Simulation summary

formula, symmetry, system, theory, remark, result
zeta′-Au₅Sn, -, "Pt_Sn center, 25% Pt doping", r2SCAN, doubtful, density of states N(E) averaged over approximately E_F ± 0.4 eV 0.348 states/eV per atom
chalcopyrite copper aluminum telluride, -, "Ni_Cu center, 1 out of 8", MACE-MPA-0 (machine-learned potential), -, ΔE_sub 0.50 eV
MgNiN, P4/mmm, -, r2SCAN, doubtful, magnetization M 0.27 Bohr magnetons per atom
Hf₂S₃Se, -, "neutral v_Se center (site 2 of 2) in a sheet, supercell size: 36 atoms", PBEsol, doubtful, workfunction 4.92 eV
Zr₂InSn, P4/mmm, "Cd_In center, 1 out of 8", r2SCAN, -, density of states N(E) averaged over approximately E_F ± 0.4 eV 0.516 states/eV per atom
BaZrN2, -, "(100) film, about 10 Å thick, with Ca for the outermost Ba", vdW-DF3-opt1, -, ionisation energy 3.37 eV
K₃ReH₆, Fm3̄m, "(110) slab, film 9.0 angstroms in thickness", HSE06, -, magnetization M 0.07 Bohr magnetons per atom
PdPbF₆, R3̄m, "(112̄0) slab, film 11.0 angstroms in thickness", r2SCAN+rVV10, -, ionisation energy 8.68 eV
cadmium(II) oxide, Pm3̄n, "(111) slab, film 5.4 angstroms in thickness", N12, -, conduction band minimum below the vacuum level 4.23 eV
HfZrW2C4, C2/m, "(010) surface, 7.9 Å film", PBEsol, -, surface energy 3.21 J m-2
Ti2MoCo6Ni3, R3m, "neutral Mo-on-Co antisite (next to 6 Co, 1 Mo, 2 Ni and 3 Ti), 36-atom cell", LDA, -, density of states N(E) averaged over approximately E_F ± 0.4 eV 1.023 states/eV per atom
InAlB₂N₄, Pm, "neutral Al_In center, 32 atoms per supercell, pure elements as reference", PET-OMat-S (machine-learned potential), -, defect formation energy -3.86 eV
Nb8AsP7, P1, "neutral P vacancy (site 4 of 4), 32-atom cell", PBEsol, -, mean outward displacement of first-shell atoms from the defect site 0.005 Å; displacement d_max of the most displaced host atom 0.052 Å
Zr₅SeO₇, R3m, -, r2SCAN, -, density of states N(E) averaged over approximately E_F ± 0.4 eV 0.259 states/eV per atom; mixing enthalpy with respect to R3̄m Zr₅O₈ and R3̄m Zr₅Se₈ 68.38 meV atom⁻¹
Zr₃RhNi₂Ga₃, P6̄2m, "(101̄0) slab, film 12.0 angstroms in thickness", HSE06, -, density of states N(E) averaged over approximately E_F ± 0.2 eV 0.537 states/eV per atom
CoPd₂, C2/m, -, r2SCAN, -, lattice parameter a 10.23 Å; b-axis lattice constant 2.730 Å; length of lattice vector c 6.215 Å; mass density 10.86 g cm⁻³; mean nearest-neighbor separation 2.524 Å; conventional-cell β 106.6 degrees